At the DFT-PBEsol level, MoSi2C3 (P3m1) shows a compression modulus of 225 GPa.
At the DFT (r2SCAN) level, ordered Cs1.5Li1.5P (R-3m, No. 166) (remark: without LO-TO splitting) shows a maximum zone-center phonon frequency (no LO-TO splitting) of 526 cm^-1.
At the DFT (r2SCAN) level, CdHg3Se6Zn2 (Cm, No. 8) shows an average nearest-neighbor distance around Hg (CN = 4) of 2.650 angstrom and an average nearest-neighbor distance around Cd (CN = 4) of 2.637 angstrom.
According to DFT (LDA), CdPd2Y (P63/mmc, No. 194) (at 9 gigapascals) has a D(E) averaged from about 0.2 eV below to about 0.2 eV above E_F of 0.471 states/eV per atom.